DFT results

Within r²SCAN, Sn substituting for Bi in NiPtBi2O8 (P2/m) (1 in 4) is found to have a density of states within about 0.4 eV of the Fermi energy of 0.302 states/eV per atom, a spin polarization P close to the Fermi level of 10.70 %, a M_tot per cell of 3.228 μB and a largest atomic spin magnetic moment of 1.342 μB.
Within GGA-PBEsol, a (111)-oriented film of YbPb3 (about 8 Å thick, with Sn for the outermost Pb) is found to have a vacuum work function of 3.8 eV.
Within TM, TaNbCN (P3m1, No. 156) is found to have a density of states within about 0.4 eV of the Fermi energy of 0.378 states/eV per atom.
Ca2MgAsSb(100) (Cmc21, No. 36) (8.8 Å film) was studied in PET-OMat-S (machine-learned potential), where its surface energy γ equals 0.8 J m-2.
MgLaCu2Si2 (C2/m, No. 12) was studied in r²SCAN, where its unit-cell edge length a equals 7.178 angstrom, its lattice constant b equals 4.144 angstrom and its cell parameter along the c axis equals 7.162 angstrom.
Within PET-OMat-S (machine-learned potential), Ag on the Ru site in Mg2RuGa (P63/mmc, No. 194) (1 in 8) is found to have an energy of substitution of -0.2 eV.
Within MACE-MPA-0 (machine-learned potential), Ti2TaNbN4 (I4/mmm) is found to have an incompressibility of 274 GPa.
Within HSE, In2PAs(010) (Cm, No. 8) (4.2 Å film) is found to have a ⟨dNN⟩ of 2.519 angstrom, a film thickness t from the outermost nuclear positions of 2.857 angstrom and a shortest interatomic distance of 2.485 angstrom.
As on the O site in cubic antiperovskite Ba3SnO (1 in 8) was studied in GGA-PBEsol, where its theoretical E_LUMO − E_HOMO equals 0.000 eV.
Within r²SCAN, LaSnSe(100) (I4/mmm, No. 139) (6.3 Å film) is found to have a vacuum work function of 3.9 eV.
Within OFR2, NbZrTi2As2 (Cmcm, No. 63) is found to have a density of states within about 0.4 eV of the Fermi energy of 0.672 states/eV per atom.
Sr6TeS4Se (C2/m) was studied in MACE-MPA-0 (machine-learned potential), where its shear sound speed (polycrystalline) equals 2.657 km s⁻¹ and its Debye temperature derived from elastic moduli equals 281.6 K.
ZrRh (Cmcm, No. 63) was studied in BLYP, where its formation energy equals -0.9 eV/atom.
Within rMS-RPBEl, the (110) surface of ScTiCo2 (P4/mmm) (8.4 Å film) (remark: doubtful) is found to have a vacuum work function of 3.9 eV.
Zr2InN(11-20) (R-3m, No. 166) (8.1 Å film) was studied in HSE, where its theoretical energy gap equals 0.0 eV.
Within LDA, a sheet of ScPS4 (P-1) (1 layer) is found to have an electron effective mass of 1.24 m_e.